First-principles data

Sc3 Se2 Te2 [#12] | DFT (r2SCAN) | volume 26 Å³/atom
Cd2 Hg1 S3 [#36], temperature: 300 | DFT (r2SCAN) | lattice thermal conductivity along c at 300 K by the Boltzmann equation in r2SCAN 1.77 W/(m K)
ThAl4Si2 [Cmmm], (061) surface | DFT (r2SCAN) | work function 4.1 eV
potassium pentavanadate [#157] | r2SCANh (remark: without LO-TO splitting) | highest zone-center phonon 1041 cm-1
Al2 Ca1 O7 Sb2 [#155] | hybrid DFT (HSE06) | theoretical least direct gap 4.70 eV | density 4.07 g/cm³ | energy above competing phases 43 meV/atom
Ta2Cr [I4/mmm], (102) surface | r2SCAN+rVV10 | work function 4.4 eV
Ge1 In2 Te1 [#122] | DFT (r2SCAN) | lattice thermal conductivity in r2SCAN at 300 K in the best direction 5.70 W/(m K)
H1 Sb1 Sr2 [#123] | r2SCAN+rVV10 | bulk modulus 35 GPa
hafnium dioxide [#137] | hybrid DFT (HSE06) | theoretical band gap 6.3 eV [experiment: HfO2 (phase not stated): band gap 6.0 eV (gate dielectric)]
Nd4 S3 Zn1 [#139] | phonons alone in r2SCAN, at 300 K | mean free path of electrons at 300 K in r2SCAN, with any correction for spin-orbit coupling 9.8 nm | phonon-limited resistivity at 300 K 40.64 μΩ cm
Ag2 Be1 Si1 Te4 [#121], temperature: 900, bands: hse06, carriers: holes, doping: 19 | perturbation theory (r2SCAN) | electronic permittivity, as AMSET was given it 9.5
Cu13 Si2 [#2], (1 1 -2) slab | r2SCAN+rVV10 | surface energy 1.7 J/m2